Calculated properties

Crystal & Case & Method & Remark & Result \\
\hline
HCl-mediated Si–O bond scission in the SiO2 model cluster Si(OH)F2-OSiH3 in water & 1 M pre-complexed etchant, +3 explicit H2O, associative route, alternative to the lowest route found & DLPNO-CCSD(T)/CBS//B3LYP-D4 plus ωB97M-V/SMD solvation & this method missed its lab check & Gibbs energy barrier at 25 °C (largest rise from the reactants or any minimum reached first) 84.5 kJ/mol \\
self-trapped-hole peroxide center with net charge +2 in amorphous In-Ga mixed oxide ([In]:[Ga] = 3:1) & on atoms up to a few Å from a valence-band-edge O atom initially bound to In (2.01 Å), In (2.09 Å) and In (2.11 Å) & DFT-HSE06 & a learned potential made the glass; not checked against measurements, and a related check on crystals missed; a single hole may be bound too weakly; one site in one model & effective correlation energy U -0.74 eV \\
GaN & Pb substitutional on Ga (PbGa), net magnetization 0 μB (q = +1), 1 μB (q = 0) & DD-r²SCAN & such values missed their lab check & relaxation energy (charge +1, from the geometry of charge 0) 0.74 eV; Huang Rhys factor (charge +1, from the geometry of charge 0) 11; effective phonon energy (charge +1, along the +1/0 configuration coordinate) 66 meV; relaxation energy (charge 0, from the geometry of charge +1) 0.65 eV; Huang Rhys factor (charge 0, from the geometry of charge +1) 10; effective phonon energy (charge 0, along the +1/0 configuration coordinate) 58 meV \\
amorphous InGaZnO4 (a-InGaZnO4) & Ga atom (bonded to 4 O; 2.33 Å from the defect) at interstitial H (charge -1; as a hydroxyl; nearest metals Ga at 2.3 Å, In at 2.4 Å, Ga at 2.4 Å, Ga at 2.6 Å and In at 3.0 Å) & DFT-r2SCAN & not checked against measurements; a learned potential made the glass; metals trap two of the electrons, and in HSE06 such forms are almost never as stable as charge +1; includes a lasting rearrangement of the glass; without the cell's charged background, about 0.2 eV higher per unit of positive charge; with the core hole its sign may differ & initial-state Ga 1s binding-energy shift (relative to its element's mean in the defect-free film) -0.07 eV; initial-state Ga 1s binding-energy shift (relative to the same atom without the defect) 0.00 eV \\
clean tungsten (110) surface & (cyclopentadienyl)tris(dimethylamido)hafnium adsorbed on a full inhibitor layer of pyrrole (bound by pyrrole → C4H4N* + ½ H2; 4.7 per nm²), less one molecule per cell,, 1.48 nm² periodic slab model & transition-state theory on optB88-vdW//r²SCAN+rVV10 & not checked against measurements; with estimated vibrations & Arrhenius activation energy of molecular desorption (250 °C) 1.21 eV; log10 of the rate constant of molecular desorption in s⁻¹ (150 °C) 4.7; log10 of the rate constant of molecular desorption in s⁻¹ (250 °C) 7.5; log10 of the rate constant of molecular desorption in s⁻¹ (350 °C) 9.3 \\
Si adatom on the ThSi2-type LaSi2(112) surface with Si termination & ideal surface with the energetically preferred termination & DFT-r2SCAN & this method missed its lab check on pure metals' adatoms; a lower path may exist; this ideal face wouldn't be stable in equilibrium & migration barrier (along [-110]) 1.44 eV \\
a free-standing (101) film of 5 cation layers cut from tetragonal (P42/nmc) Hf0.5Zr0.5O2 & indexed on a 3.6 × 3.6 × 5.2 Å cell, Hf and Zr in alternate planes, with 3 NH3 taken up on each face per 45 Å² cell & r²SCAN+rVV10 & not checked against measurements; it may have no barrier to the lower form; some molecules are loosely bound and turn easily; sensitive to the arrangement of H; only metastable & change from the bulk in the spacing between cation layers 1 and 2 (counted from the face with the higher vacuum level) 0.6 %; change from the bulk in the spacing between cation layers 2 and 3 (counted from the face with the higher vacuum level) 0.4 %; change from the bulk in the spacing between cation layers 3 and 4 (counted from the face with the higher vacuum level) 0.9 %; change from the bulk in the spacing between cation layers 4 and 5 (counted from the face with the higher vacuum level) 1.1 % \\
unsupported 4-cation-layer (100) slab cleaved from ferroelectric o-ZrO2 (Pca21) & polar axis along c, 2 O per surface replaced by 2 F each, per 26 Å² cell & one-shot HSE06 on r²SCAN+rVV10 orbitals and geometries & not checked against measurements; the k-mesh can miss a band edge & ionisation energy (mean of both faces) 10.33 eV; electron affinity (mean of both faces) 4.46 eV; calculated band gap (counting any surface states) 5.87 eV \\
the reaction Ru(PhEt)(chd)* → Ru(cyclo[CH2CHCHCHCHCH])(PhEt)* + H* on Ru(0001) precovered with 7.5 NH per nm² & 1.59 nm² cell, PhEt: ethylbenzene, chd: 1,3-cyclohexadiene & harmonic transition-state theory on rev-vdW-DF2 & this method missed its lab check on clean surfaces' barriers; may be too fast, as any rise to the separated fragments isn't counted & log10 of the forward rate constant in s⁻¹ (200 °C) 5.7; log10 of the forward rate constant in s⁻¹ (300 °C) 6.9; log10 of the forward rate constant in s⁻¹ (400 °C) 7.8 \\
Ge–Si bond oxidation by aqueous HO2⁻ in the Ge(OSiH3)3-SiH3 cluster model of native-oxide-covered SiGe & microsolvated by 3 additional H2O, c(etchant) = 1 mol/L, oxidation in multiple steps & ωB97M-V/C-PCM//B3LYP-D4 & this method missed its lab check; the vibrations don't confirm a saddle & Gibbs energy of the first transition state relative to the separated reactants (Ge-O forms, 25 °C) 23.1 kJ/mol \\
the gas-phase dissociation Cu(CNMe) → Cu + CNMe & CNMe: methyl isocyanide & ωB97M-V//ωB97X-D3(BJ) & not checked against measurements & bond dissociation energy at 0 K 0.66 eV \\
amorphous Al2O3 with 7.2 OH per nm² & reaction [C6H4N3]* + MoO2Cl2 → Cl* + [C6H4N3]MoO2Cl at a full inhibitor layer of benzotriazole (bound by benzotriazole + OH* → C6H4N3* + H2O; 3.6 per nm²), less one molecule per cell,, 1.11 nm² cell, gas at 10 Pa & transition-state theory on r²SCAN+rVV10 & not checked against measurements; from a constrained structure, not a true saddle; one patch of a glass that a learned potential made; the slab has a lower form; with estimated vibrations & log10 of the prefactor of the reaction from the adsorbed state in s⁻¹ (400 °C) 13.2; log10 of the rate constant of the reaction from the adsorbed state in s⁻¹ (400 °C) -0.8 \\
monoclinic β polymorph of Ga2O3 (C2/m) with O-site F doping (site fraction 2.78%, dopant density 1.6×10²¹/cm³) & neutral dopant in a periodic supercell, site coordinated by 3 Ga (1 tetrahedral), undoped r2SCAN lattice parameters, Cs site symmetry, without SOC & DFT-r2SCAN & not checked against measurements; another form is close in energy, and other methods may prefer it & dopant scattering potential for electrons (rms matrix element times cell volume, between states 0.67 Å⁻¹ apart and 1.21 eV from the band edge) 45 eV Å³ \\
the gas-phase reaction cyclo[C(CHCH2)CHCHCHCHCH] → cyclo[C(CCH)CHCHCHCHCH] + H2 & - & r²SCAN-D4//PBE0-D3(BJ) & not checked against measurements & reaction enthalpy at 298 K 182.1 kJ/mol \\
amorphous SiO2 with 4.1 OH per nm² & N atom (in C12H31MoN4; bonded to 2 C and Mo) of reacted Mo(NtBu)2(NMe2)2 (turned into C12H31MoN4 (with H from the slab, on O)), coverage 0.34 per nm² & HSE06 ΔSCF on r²SCAN+rVV10 geometries & not checked against measurements; one small patch, and a learned potential made the glass; the surface is metastable, as it has a lower form; other products may be lower & core-level N 1s binding-energy shift (relative to N bonded to 2 C and Mo in gaseous Mo(NtBu)2(NMe2)2) -0.10 eV \\
free-standing (101) slab of tetragonal (P42/nmc) HfO2 with 5 cation layers & indices referred to a 3.6 × 3.6 × 5.2 Å cell, 1 × (2 N substituting for 3 O) per 45 Å² surface cell on each side & r²SCAN+rVV10 & not checked against measurements; it may have no barrier to the lower form; only metastable & spacing between cation layers 1 and 2 (counted from the surface, mean of both faces) 2.857 Å; spacing between cation layers 2 and 3 (counted from the surface, mean of both faces) 2.973 Å \\